Simulation summary

formula, space group, theory, result
trigonal ordered ZnS0.25Te0.75, "P3m1, no. 156", PET-OMat-S (machine-learned potential), elastic stiffness coefficient c44 18.44 GPa; VRH Poisson's ratio 0.294; longitudinal wave velocity of the polycrystalline aggregate 3.801 km/s; transverse wave speed c_T in a polycrystalline solid 2.052 km/s; Debye temperature derived from elastic moduli 226.8 K
rhombohedral RhTi4, "R-3m, no. 166", MACE-MPA-0 (machine-learned potential), elastic stiffness coefficient c44 48.82 GPa; VRH Poisson's ratio 0.366; longitudinal wave velocity of the polycrystalline aggregate 5.859 km/s; transverse wave speed c_T in a polycrystalline solid 2.691 km/s; Debye temperature derived from elastic moduli 358.3 K
rhombohedral AgYNa2I6, "R3, no. 146", MACE-MPA-0 (machine-learned potential), elastic stiffness coefficient c44 2.62 GPa; VRH Poisson's ratio 0.335; longitudinal wave velocity of the polycrystalline aggregate 1.865 km/s; transverse wave speed c_T in a polycrystalline solid 0.930 km/s; Debye temperature derived from elastic moduli 89.93 K
hexagonal RuTaGe, "P-6m2, no. 187", PET-MAD-S 1.6 (machine-learned potential), elastic stiffness coefficient c44 29.14 GPa; VRH Poisson's ratio 0.382; longitudinal wave velocity of the polycrystalline aggregate 4.518 km/s; transverse wave speed c_T in a polycrystalline solid 1.973 km/s; Debye temperature derived from elastic moduli 267.4 K
cubic PbFe2Ti, "Fm-3m, no. 225", BEEF-vdW, elastic stiffness coefficient c44 85.84 GPa; VRH Poisson's ratio 0.281; longitudinal wave velocity of the polycrystalline aggregate 5.139 km/s; transverse wave speed c_T in a polycrystalline solid 2.839 km/s; Debye temperature derived from elastic moduli 385.4 K
tetragonal Sn2CGe, "I-42d, no. 122", PET-OMAD-S (machine-learned potential), elastic stiffness coefficient c44 64.26 GPa; VRH Poisson's ratio 0.244; H_V (empirical estimate) 7.443 GPa; longitudinal wave velocity of the polycrystalline aggregate 4.822 km/s; transverse wave speed c_T in a polycrystalline solid 2.804 km/s; Debye temperature derived from elastic moduli 334.0 K
rhombohedral ordered Cs1.5Li1.5Sb, "R-3m, no. 166", MACE-MPA-0 (machine-learned potential), elastic stiffness coefficient c44 8.18 GPa; VRH Poisson's ratio 0.287; longitudinal wave velocity of the polycrystalline aggregate 2.600 km/s; transverse wave speed c_T in a polycrystalline solid 1.421 km/s; Debye temperature derived from elastic moduli 138.1 K
rhombohedral ordered Cd0.25Hg0.75S0.75Te0.25, "R3m, no. 160", PET-MAD-S 1.6 (machine-learned potential), elastic stiffness coefficient c44 11.72 GPa; highest phonon frequency at q = 0 for the cell used in the calculation 252.4 1/cm; VRH Poisson's ratio 0.381; longitudinal wave velocity of the polycrystalline aggregate 3.102 km/s; transverse wave speed c_T in a polycrystalline solid 1.362 km/s; Debye temperature derived from elastic moduli 150.4 K